Calculated properties

the fcc Cu(111) / L12 Al3Lu(111) junction, listed from the bottom up, matched at 16:3 surface cells, strained by up to 0.4%, each crystal's close-packed rows turned from the last one's by 30° | PBEsol + Landauer transport (remark: the same calculation in r2SCAN missed its lab check on sharp joins of pure metals; an idealized interface) | specific resistance: 1.37 fΩ m² | mean electron reflection probability (incident from the lower Cu): 66.7 % | mean electron reflection probability (incident from the upper Al3Lu): 35.0 % | Landauer conductance per area: 0.3713 ×10¹⁵ S/m²
bcc Mo(110) / 9 atomic planes of O-terminated monoclinic MoO2(010) / bcc Mo(110) junction, bottom/middle/top, surface cell ratio 12:3:12, ε_max = 2.8%, in-plane rotation of close-packed rows between adjacent crystals 12° (lower interface), 12° (upper interface) | r2SCAN + Landauer transport (remark: this method missed its lab check on sharp joins of pure metals; an idealized interface; a layer is distorted or partly rebuilt; a lower structure may exist) | specific resistance: 4.79 fΩ m² | mean electron reflection probability: 84.9 % | Landauer conductance per area: 0.1771 ×10¹⁵ S/m²
[111] asymmetric tilt GB, 56.4°, (5̄ 9 4̄)/(1̄8 7 11), in fcc Cu | r2SCAN + Landauer transport (remark: this method missed its lab check; a lower structure may exist; may depend on the cell's size; may not be converged) | specific resistance: 0.155 fΩ m² | mean electron reflection probability (incident from the (-5 9 -4) grain): 14.7 % | mean electron reflection probability (incident from the (-18 7 11) grain): 15.2 % | Landauer conductance per area: 0.9638 ×10¹⁵ S/m²
the fcc Cu(111) / fcc Rh(111) junction, listed from the bottom up, coherent, strained by up to 3.1%, close-packed rows parallel | LAK + Landauer transport (remark: the same calculation in r2SCAN missed its lab check; an idealized interface) | specific resistance: 0.385 fΩ m² | mean electron reflection probability (incident from the lower Cu): 14.3 % | mean electron reflection probability (incident from the upper Rh): 58.8 % | Landauer conductance per area: 0.9503 ×10¹⁵ S/m²
the Σ11 (113)[1-10] symmetric tilt grain boundary in L12 Al3Sc | r2SCAN + Landauer transport (remark: this method missed its lab check on pure metals' clean boundaries) | specific resistance: 1.74 fΩ m² | mean electron reflection probability: 49.9 % | Landauer conductance per area: 0.2866 ×10¹⁵ S/m²
fcc Rh(111) / 1 atomic plane of hcp Ru(0001) / fcc Rh(111) junction, listed from the bottom up, strained by up to 0.4%, close-packed rows parallel, the two leads twinned | LAK + Landauer transport (remark: the same calculation in r2SCAN missed its lab check on sharp joins of pure metals; an idealized interface) | specific resistance: 0.246 fΩ m² | mean electron reflection probability: 35.4 % | Landauer conductance per area: 1.437 ×10¹⁵ S/m²
Σ13 (510)[001] symmetric tilt grain boundary in CsCl-type NiAl | PBEsol + Landauer transport (remark: the same calculation in r2SCAN missed its lab check on pure metals' clean boundaries) | specific resistance: 0.459 fΩ m² | mean electron reflection probability: 31.3 % | Landauer conductance per area: 0.6828 ×10¹⁵ S/m²
Cu(111)/Ta(110)/Cu(111) heterostructure (fcc/bcc/fcc, 4 atomic planes of Ta), films in order from the bottom, supercell of 14/10/14 surface cells, strained ≤ 2.1% to match, close-packed rows of each film at 9° then 9° to those of the film below, lower and upper leads as twin variants | PBEsol + Landauer transport (remark: the same calculation in r2SCAN missed its lab check on sharp joins of pure metals; an idealized interface) | specific resistance: 1.27 fΩ m² | mean electron reflection probability: 58.7 % | Landauer conductance per area: 0.4610 ×10¹⁵ S/m²
Σ7 (111) twist grain boundary in fcc Ir | LAK + Landauer transport (remark: the same calculation in r2SCAN missed its lab check) | specific resistance: 0.512 fΩ m² | mean electron reflection probability: 48.7 % | Landauer conductance per area: 0.9524 ×10¹⁵ S/m²
Rh/TiN/Rh trilayer of fcc Rh(111) and rock-salt TiN(001), the TiN being 4 atomic planes thick, films in order from the bottom, supercell of 16/11/16 surface cells, strained ≤ 1.6% to match, close-packed rows of each film at 4° then 4° to those of the film below, lower and upper leads as twin variants | r2SCAN + Landauer transport (remark: this method missed its lab check on sharp joins of pure metals; an idealized interface; it has moments that may be an artifact) | specific resistance: 2.54 fΩ m² | mean electron reflection probability: 84.9 % | Landauer conductance per area: 0.3350 ×10¹⁵ S/m²
fcc Rh(111) / 7 atomic planes of N-terminated WC-type TaN(0001) / fcc Rh(111) junction, films in order from the bottom, supercell of 16/13/16 surface cells, strained ≤ 1% to match, close-packed rows of each film at 14° then 14° to those of the film below, lower and upper leads as twin variants | LAK + Landauer transport (remark: the same calculation in r2SCAN missed its lab check on sharp joins of pure metals; an idealized interface) | specific resistance: 9.44 fΩ m² | mean electron reflection probability: 95.5 % | Landauer conductance per area: 0.1012 ×10¹⁵ S/m²
the (021) twin boundary in C54 TiSi2, with a the shortest axis and c the longest | r2SCAN + Landauer transport (remark: this method missed its lab check on pure metals' clean boundaries) | specific resistance: 2.29 fΩ m² | mean electron reflection probability: 58.4 % | Landauer conductance per area: 0.2551 ×10¹⁵ S/m²
a fault with a vector of about [0.44 -0.38 0.5], which began as the Al-rich antiphase boundary on (2 1 0) with displacement vector 1/2[1 -1 1] in CsCl-type OsAl | r2SCAN + Landauer transport (remark: this method missed its lab check on pure metals' clean boundaries; it slid to another displacement vector as it relaxed) | specific resistance: 2.07 fΩ m² | mean electron reflection probability: 73.5 % | Landauer conductance per area: 0.3557 ×10¹⁵ S/m²
Σ13 (320)[001] symmetric tilt grain boundary in CsCl-type RhAl | LAK + Landauer transport (remark: the same calculation in r2SCAN missed its lab check on pure metals' clean boundaries) | specific resistance: 4.31 fΩ m² | mean electron reflection probability: 63.9 % | Landauer conductance per area: 0.1483 ×10¹⁵ S/m²
the Σ25 (534)[11-2] symmetric tilt grain boundary in bcc Mo | r2SCAN + Landauer transport (remark: this method missed its lab check; may not be converged) | specific resistance: 0.777 fΩ m² | mean electron reflection probability: 48.3 % | Landauer conductance per area: 0.6217 ×10¹⁵ S/m²
1/2[1 1̄ 1](1 1 0) antiphase boundary in CsCl-type ScAl | PBEsol + Landauer transport (remark: the same calculation in r2SCAN missed its lab check on pure metals' clean boundaries) | specific resistance: 4.09 fΩ m² | mean electron reflection probability: 61.1 % | Landauer conductance per area: 0.1495 ×10¹⁵ S/m²
Σ73 (661)[1-10] symmetric tilt grain boundary in fcc Al | LAK + Landauer transport (remark: the same calculation in r2SCAN missed its lab check) | specific resistance: 0.289 fΩ m² | mean electron reflection probability: 27.9 % | Landauer conductance per area: 0.9672 ×10¹⁵ S/m²
the Σ11 (995)/(-3 -3 13)[1-10] asymmetric tilt grain boundary in fcc Rh | r2SCAN + Landauer transport (remark: this method missed its lab check; a lower structure may exist; may depend on the cell's size) | specific resistance: 0.353 fΩ m² | mean electron reflection probability (incident from the (995) grain): 43.4 % | mean electron reflection probability (incident from the (-3 -3 13) grain): 46.3 % | Landauer conductance per area: 1.271 ×10¹⁵ S/m²
asymmetric 52.2° grain boundary (3 -4 0)/(2 -11 10) (Σ75) in fcc Ag | r2SCAN + Landauer transport (remark: this method missed its lab check; a form of nearly equal energy has another resistance; a lower structure may exist; may depend on the cell's size; may not be converged) | specific resistance: 0.181 fΩ m² | mean electron reflection probability (incident from the (3 -4 0) grain): 14.2 % | mean electron reflection probability (incident from the (2 -11 10) grain): 13.9 % | Landauer conductance per area: 0.7756 ×10¹⁵ S/m²
fcc Cu(111) / Sc-terminated CrB-type ScSi(010) junction, stack given from the bottom upwards, 16:6 matched surface cells, coherency strain up to 0.9%, azimuthal misorientation 5° between successive crystals' close-packed rows | r2SCAN + Landauer transport (remark: this method missed its lab check on sharp joins of pure metals; an idealized interface) | specific resistance: 2.97 fΩ m² | mean electron reflection probability (incident from the lower Cu): 82.0 % | mean electron reflection probability (incident from the upper ScSi): 37.4 % | Landauer conductance per area: 0.2013 ×10¹⁵ S/m²
superlattice extrinsic stacking fault on (1 1 1) with displacement vector 1/3[-1 -1 2] on each of two planes in L12 Al3Lu | LAK + Landauer transport (remark: the same calculation in r2SCAN missed its lab check on pure metals' clean boundaries) | specific resistance: 0.811 fΩ m² | mean electron reflection probability: 30.4 % | Landauer conductance per area: 0.3752 ×10¹⁵ S/m²
Cu(111)/Mo(110)/Cu(111) heterostructure (fcc/bcc/fcc, 2 atomic planes of Mo), films in order from the bottom, supercell of 10/8/10 surface cells, strained ≤ 1.1% to match, close-packed rows of each film at 6° then 6° to those of the film below, lower and upper leads as twin variants | LAK + Landauer transport (remark: the same calculation in r2SCAN missed its lab check on sharp joins of pure metals; an idealized interface) | specific resistance: 0.518 fΩ m² | mean electron reflection probability: 36.5 % | Landauer conductance per area: 0.7053 ×10¹⁵ S/m²
boundary in a bicrystal of WC-type MoP twinned on (303̄5) | LAK + Landauer transport (remark: the same calculation in r2SCAN missed its lab check on pure metals' clean boundaries) | specific resistance: 1.82 fΩ m² | mean electron reflection probability: 56.0 % | Landauer conductance per area: 0.3077 ×10¹⁵ S/m²
the Σ5 (001) twist grain boundary in CsCl-type IrAl | PBEsol + Landauer transport (remark: the same calculation in r2SCAN missed its lab check on pure metals' clean boundaries; a lower structure may exist) | specific resistance: 12.4 fΩ m² | mean electron reflection probability: 81.0 % | Landauer conductance per area: 0.06532 ×10¹⁵ S/m²